C₁₀H₈CdClN₃O₂ (1 0 0) (P1̄, triclinic), terminated by a half-occupied layer of H, with H beneath, from the bulk band edges
functional: hybrid DFT (HSE06)
electron affinity: 2.16 eV

ZnSnSbP (0 1 0) (Cc, monoclinic), Zn-terminated, with P beneath, from the bulk band edges
functional: r²SCAN+rVV10
electron affinity: 4.30 eV

AgSc(SO₄)₂ (1 1 0) (C2/m, monoclinic), O-terminated, with S and O beneath, from the bulk band edges
functional: DFT (r2SCAN)
electron affinity: 5.16 eV

BaSnS₃ (barium tin sulfide) (Pnma, orthorhombic), (0 0 1) facet, terminated by a half-occupied layer of S, with Sn, S, Ba, S, S, Ba, S, Sn and 2 S beneath, from the bulk band edges
functional: hybrid DFT (HSE06)
electron affinity: 4.91 eV

Li3RhH6 (Pnma), (001) surface, ending in H over Li, 2 H and Rh, from the bulk band edges
functional: hybrid DFT (HSE06)
electron affinity: 2.74 eV

Ir3Si7 (Im-3m), (211) surface, ending in half a plane of Si over 2 Si, from the bulk band edges
functional: DFT (r2SCAN)
electron affinity: 4.22 eV

Ta₄Rh₅Sb₅ (tantalum rhodium antimonide) (I4̄, tetragonal), (3 1 2) facet, terminated by Sb (out of RhSb), with Ta₂Rh₃Sb (out of Ta₄Rh₄Sb₄) and RhSb beneath, from the bulk band edges
functional: hybrid DFT (HSE06)
electron affinity: 3.31 eV

InSiTe₃ (101̄1) (P3̄1m, trigonal), Te-terminated, with In beneath, from the bulk band edges
functional: hybrid DFT (HSE06)
electron affinity: 4.61 eV

Ba₃P₆O₆N₈ (0001) (P3̄, trigonal), terminated by a half-occupied layer of Ba, with Ba and 3 O beneath, from the bulk band edges
functional: hybrid DFT (HSE06)
electron affinity: -2.20 eV

MoO₂(NO₃)₂ (molybdenyl nitrate) (P2₁/c, monoclinic), (0 0 1) facet, O-terminated, with N beneath, from the bulk band edges
functional: r²SCAN+rVV10
electron affinity: 5.43 eV

Ba₄Ga₄SnSe₁₂ (barium gallium tin selenide) (P4̄2₁c, tetragonal), (0 0 1) facet, terminated by 2 Se, with 2 Se beneath, from the bulk band edges
functional: r²SCAN+rVV10
electron affinity: 4.03 eV

HfTiO₄ (hafnium titanate) (Cmmm, orthorhombic), (1 1 0) facet, O-terminated, with Hf beneath, from the bulk band edges
functional: hybrid DFT (HSE06)
electron affinity: 5.02 eV

KLi₂BO₃ (1 0 0) (Pnma, orthorhombic), K-terminated, with O beneath, from the bulk band edges
functional: DFT (r2SCAN)
electron affinity: -0.34 eV

pyrochlore yttrium ruthenate (3 1 1), terminated by Y (out of Y₃Ru), with 1.5 O (out of 2 O), O, 2 O and YRu₃O₂ beneath, from the bulk band edges
functional: DFT (r2SCAN)
electron affinity: 3.35 eV

CuGa2AsSe2 (I-4m2), (116) surface, ending in CuGa2AsSe2 over CuGa2AsSe2, from the bulk band edges
functional: hybrid DFT (HSE06)
electron affinity: 4.45 eV

theta-Al2O3 (C2/m), (100) surface, ending in O over AlO, from the bulk band edges
functional: hybrid DFT (HSE06)
electron affinity: 1.26 eV
experimental value: Al2O3 (amorphous): electron affinity 3 eV